DFT results

Q: What does r²SCAN+rVV10 give for telluronevskite (Bi3TeSe2) in P-3m1?
A: The formation energy per atom is -0.32 eV per atom.

Task: estimate the r2SCAN result for Co₅Fe in Cmmm, no. 65.
Answer: total magnetic moment per atom 1.97 Bohr magnetons per atom

Task: estimate the r²SCAN+U result for the (201) surface of Ni2AlO2(BO3) in Pbam (remark: may be polar).
Answer: surface energy σ 1.44 J m⁻²

Q: What does r2SCAN give for Ti4CH3 in R-3m?
A: The theoretical density is 4.50 g/cm³, the energy relative to competing phases is 70 meV atom⁻¹, the cohesive energy of the solid is 4.73 eV per atom and the D(EF) is 0.49 per eV per atom.

Q: What does r2SCAN give for the (110) AlNb₆Sb surface in Pm-3, no. 200?
A: The surface energy σ is 2.11 J m⁻².

Q: What does r2SCAN give for Ga₅Rh₆Cr in Cmmm, no. 65?
A: The net transport spin polarization along the majority-spin direction is -41 %, the smallest principal plasma frequency is 2.67 eV, the free-carrier plasma frequency along the direction where it is highest is 3.45 eV, the resistivity–mean free path product is 25.4 10⁻¹⁶ Ω m², the best-axis ρλ product is 22.2 10⁻¹⁶ Ω m² and the ρ0λ along the worst transport axis is 29.9 10⁻¹⁶ Ω m².

Q: What does HSE06 give for double perovskite ScSr₂SbO₆ in P2₁/c, no. 14?
A: The formation energy per atom is -2.78 eV per atom.

Q: What does r²SCAN+U give for double perovskite WCaSr₂O₆ in P2₁/c, no. 14 (element: O, face: (1 0 -1))?
A: The surface oxygen vacancy formation energy is 4.28 eV.

Q: What does r2SCAN give for the carbon interstitial in Li₅As₄ in C2/m, no. 12?
A: The binding energy Eb of one inserted C atom is -2.83 eV, the volume occupied by a single inserted C atom is 10.3 Å³ and the change in total magnetic moment of the cell on adding one C atom is 0.00 μ_B.

Task: estimate the r²SCAN+rVV10 result for Cd₇AuSb₁₆ in I222, no. 23.
Answer: theoretical density 6.55 g/cm³, energy relative to competing phases 65 meV atom⁻¹, cohesive energy of the solid 2.38 eV per atom and D(EF) 0.41 per eV per atom

Q: What does r2SCAN give for Zn₂CuRu in Fm-3m, no. 225?
A: The K0 is 173 GPa.

Q: What does r2SCAN give for Ga₅CuSe₈ in C2, no. 5?
A: The modulus of rigidity is 27 GPa and the modulus of elasticity is 68 GPa.

Q: What does PBEsol give for Sc₄BiTe₃ in I4/mmm, no. 139?
A: The V/N is 24.9 Å³/atom.

Q: What does r2SCAN give for the (111) Zn₃Ni₁₃ surface in Amm2, no. 38?
A: The surface energy σ is 1.88 J m⁻².

Task: estimate the r²SCAN+rVV10 result for YbAu2In in Fm-3m.
Answer: crystal elongation from the Wulff construction 1, Wulff shape flatness 1, percentage of total facet area from the dominant form in the equilibrium morphology 46 %, average surface energy γ_avg of the Wulff particle 1.145 J m⁻², formation energy of a 5 nm nanoparticle -0.535 eV per atom and sphericity of the Wulff shape 0.97

Q: What does r2SCAN give for Cr₂GeO₆ in P4₂/mnm, no. 136?
A: The calculated band-gap energy is 0.00 eV.

Task: estimate the r2SCAN result for Au₂Ge in Pbcn, no. 60.
Answer: total magnetic moment per atom 0.00 Bohr magnetons per atom

Q: What does r2SCAN give for NiSr₈Ba₇O₁₆ in C2/m, no. 12?
A: The theoretical density is 5.54 g/cm³, the energy relative to competing phases is 107 meV atom⁻¹ and the cohesive energy of the solid is 5.13 eV per atom.

Task: estimate the r²SCAN+rVV10 result for the (110) surface of CdSnGeAsP in P1 (remark: may be polar).
Answer: surface energy σ 0.84 J m⁻²

Q: What does r²SCAN+rVV10 give for pyrochlore bismuth stannate?
A: The theoretical density is 8.57 g/cm³, the energy relative to competing phases is 17 meV atom⁻¹ and the cohesive energy of the solid is 4.60 eV per atom.

Task: estimate the r2SCAN result for ZnKP in P6₃/mmc, no. 194.
Answer: theoretical density 3.10 g/cm³, energy relative to competing phases -105 meV atom⁻¹ and cohesive energy of the solid 2.50 eV per atom

Q: What does r²SCAN+rVV10 give for the (011) surface of Y4In2O in P21/m?
A: The WF is 3.61 eV.

Q: What does r²SCAN+rVV10 with the RPA's correction give for a neutral selenium vacancy in sudovikovite (platinum diselenide)?
A: The Se vacancy formation energy with RPA correction is 2.15 eV.

Task: estimate the r²SCAN+rVV10 result for the (110) cubic perovskite MoBaO₃ surface in Pm-3m, no. 221.
Answer: WF 3.78 eV